rev-vdW-DF2 run on AlH3(N(CH3)3) adsorbate on Ru(0001) predosed with 11.8 F per square nanometre, surface cell area 1.02 nm² (remark: this method missed its lab check on clean surfaces; an adsorbed state may be short-lived; it may split as it lands) finished: binding energy to the surface (negative if bound) = -4.33 eV
rev-vdW-DF2 run on TaBr5(ads) on Al3Ta(110) (Al-term., 3.6 CH3CH(CH2)CH3/nm² preadsorbed), surface cell area 1.4 nm² (remark: this method missed its lab check on clean surfaces) finished: binding energy to the surface (negative if bound) = -0.45 eV
r2SCAN+rVV10//rev-vdW-DF2 run on NH3 adsorbed on Ir(111) precovered with 7.8 Cl per nm², 1.03 nm² cell (remark: the same calculation in rev-vdW-DF2 missed its lab check on clean surfaces; the layer rearranges into a higher form than its reference, and a lower one may exist; the search may have missed a lower arrangement of the layer) finished: binding energy to the surface (negative if bound) = -1.78 eV, ΔΔE_ads vs. clean surface (positive = weaker binding) = -0.31 eV
optB88-vdW//rev-vdW-DF2 run on MoF6 adsorbed on CO-precovered Mo(321) with 7.2 CO per nm², surface cell area 1.11 nm² (remark: the same calculation in rev-vdW-DF2 missed its lab check on clean surfaces; the layer rearranges into a higher form than its reference, and a lower one may exist; an adsorbed state may be short-lived) finished: binding energy to the surface (negative if bound) = -2.08 eV
RPBE//rev-vdW-DF2 run on SiHCl3 on Si-terminated C54 TiSi2(111) with a preadsorbed chlorine density of 10.3 × 10¹⁴ atoms/cm², surface cell area 1.36 nm² (remark: the same calculation in rev-vdW-DF2 missed its lab check on clean surfaces; the surface itself rearranges; the layer rearranges into a lower form than its reference; the layer has a lower arrangement that the search missed; may include a further rebuilding of the surface) finished: binding energy to the surface (negative if bound) = 0.26 eV
rev-vdW-DF2//r2SCAN+rVV10 run on Mo(CO)6 on unpassivated In0.5Ga0.5As(110), non-dissociative adsorption, θ = 0.69 nm⁻² (remark: the same calculation in r2SCAN+rVV10 missed its lab check; the alloy is an ordered stand-in) finished: ΔE_ads (negative means binding) = -0.41 eV
r2SCAN+rVV10 run on Cl2 adsorbed on a free monolayer of WSe2, coverage 0.66 per nm², intact (remark: not checked against measurements) finished: ΔE_ads (negative means binding) = -0.29 eV
r2SCAN+rVV10//rev-vdW-DF2 run on SiH3Cl/acac-covered CoSi2(111) (Si-terminated, 3.4 acac/nm²), 1.49 nm² cell, acac: acetylacetonate (remark: the same calculation in rev-vdW-DF2 missed its lab check on clean surfaces; the layer has a lower arrangement that the search missed) finished: binding energy to the surface (negative if bound) = -0.25 eV
r2SCAN+rVV10 run on acetic acid adsorbed on amorphous Si3N4 with 4.3 F and 4.3 NH per nm², non-dissociative adsorption, θ = 0.86 nm⁻² (remark: not checked against measurements; one small patch, and a learned potential made the glass; the surface is metastable, as it has a lower form; at best metastable, as a reacted form is lower in r2SCAN+rVV10) finished: ΔE_ads (negative means binding) = -0.80 eV
r2SCAN+rVV10 run on CH4 adsorbed on α-quartz SiO2(10-10) with 7.6 vicinal silanols per nm², coverage 0.76 per nm², intact (remark: this method missed its lab check) finished: ΔE_ads (negative means binding) = -0.14 eV
rev-vdW-DF2 run on SiCl4 adsorbed on Si-terminated tetragonal WSi2(112) precovered with 4.0 N(CH3)2 per nm², 1.24 nm² cell (remark: this method missed its lab check on clean surfaces) finished: binding energy to the surface (negative if bound) = -0.36 eV, ΔΔE_ads vs. clean surface (positive = weaker binding) = 0.05 eV
ωB97M-V//r2SCAN+rVV10 run on dicobalt hexacarbonyl tert-butylacetylene adsorbed on bare Cu2O(111), coverage 0.81 per nm², intact (remark: not checked against measurements; partly dissociated, with a bond stretched by over 18%; the surface is metastable, as it has a lower form; a bond of the surface opens) finished: ΔE_ads (negative means binding) = -0.79 eV
RPBE-D3//r2SCAN+rVV10 run on EtOH adsorbed on hydroxylated α-Al2O3(0001), with 5.1 terminal OH and 5.1 bridging OH per nm², non-dissociative adsorption, θ = 0.73 nm⁻² (remark: not checked against measurements; a bond of the surface opens) finished: ΔE_ads (negative means binding) = -0.98 eV
RPBE-D3//r2SCAN+rVV10 run on CF3 adsorbed at the hydroxylated (001) surface of anatase TiO2, with a terminal OH density of 4.7 nm⁻², non-dissociative adsorption, θ = 0.78 nm⁻² (remark: not checked against measurements; a self-trapped state could be lower; the gap nearly closes, so it's sensitive to the cell and method; the real surface's reconstruction is left out; at best metastable, as a reacted form is lower in r2SCAN+rVV10; a bond of the surface opens) finished: ΔE_ads (negative means binding) = -1.79 eV
optB88-vdW//rev-vdW-DF2 run on Si3H8* on Cl-precovered Ni-terminated δ-Ni2Si(100) (cell axes ordered b < a < c, 5.7 Cl per nm²), surface cell area 1.05 nm² (remark: the same calculation in rev-vdW-DF2 missed its lab check on clean surfaces; an adsorbed state may be short-lived; it may split as it lands) finished: binding energy to the surface (negative if bound) = -1.48 eV
rev-vdW-DF2 run on Rh(acac)3 adsorbed on Rh(211) precovered with 4.5 Si per nm², 1.78 nm² cell, acac: acetylacetonate (remark: this method missed its lab check on clean surfaces) finished: binding energy to the surface (negative if bound) = -2.83 eV, ΔΔE_ads vs. clean surface (positive = weaker binding) = -0.01 eV